Within r2SCAN meta-GGA, ZnRh₂Sr₂ in #71 is found to have a net magnetic moment μ of 0.00 μ_B/atom.
β-lithium gallate was studied in r2SCAN meta-GGA, where its conduction-band density of states effective mass equals 0.42 mₑ, its hole density-of-states effective mass equals 2.44 mₑ, its minimum CB to CB+1 separation ΔE_min around the CBM equals 3.13 eV, its minimum directional electron effective mass equals 0.41 mₑ, its m*_e along the heaviest axis equals 0.45 mₑ and its energy separation between the CBM and the opposite-spin conduction band edge equals 0.00 eV.
Sc2AsSe in R-3m was studied in r2SCAN meta-GGA, where its rigidity modulus equals 59 GPa and its elastic modulus equals 144 GPa.
InGa3Sb4 in P-43m was studied in r²SCAN+rVV10, where its formation energy equals -0.19 eV per atom.
Pd₄Ca₃Ge₄ in #71 was studied in r2SCAN meta-GGA, where its rigidity modulus equals 44 GPa and its elastic modulus equals 114 GPa.
Within r2SCAN meta-GGA, the (111) surface of Nd3BiO6 in Ia-3 (remark: 4f levels left out) is found to have an ionization energy of 4.75 eV.
Within PBE0, Hf₇CeBa₁₆O₃₂ in #123 is found to have a net magnetic moment μ of 0.00 μ_B/atom.
Within HSE06 hybrid DFT, ScTaO₄ (scandium tantalate) in #14 is found to have a calculated E_g^dir of 5.46 eV, a calculated E_g^SOC of 5.44 eV, a volumetric mass density of 6.88 g cm⁻³ and a ΔE vs. competing phases of 16 meV atom⁻¹.
Within G0W0 from r²SCAN (with r²SCAN's spin-orbit coupling added), Cd₃Cs₂Te₄ in #72 is found to have a calculated E_g^dir (G0W0+SOC) of 2.76 eV and a lowest direct bandgap relative to the fundamental bandgap (one-shot GW with spin-orbit interaction) of 0.00 eV.
Ir₂FeTh in #123 was studied in r2SCAN meta-GGA, where its formation energy equals -0.40 eV per atom.
Cu₁₅Mg₈Ge₈NbTe₃₂ in #82 was studied in r²SCAN+rVV10, where its volume per atom equals 28.4 Å^3/atom.
the (10-11) ε-niobium nitride surface was studied in r2SCAN meta-GGA, where its specific surface energy equals 1.54 J m-2.
Within r2SCAN meta-GGA, Bi₂PdCa₃ in #62 is found to have a volume per atom of 29.2 Å^3/atom.
ZnSbO₂Cl in #11 was studied in HSE06 hybrid DFT, where its calculated E_g^dir equals 4.26 eV.
Within r²SCAN+rVV10, Bi₈Al₁₅RuAs₈ in #5 is found to have a formation energy of -0.18 eV per atom.
GeSiO₄ in #152 was studied in DD-r²SCANH with spin-orbit coupling, where its bandgap difference (lowest direct − fundamental, DD-r2SCANH) equals 0.12 eV.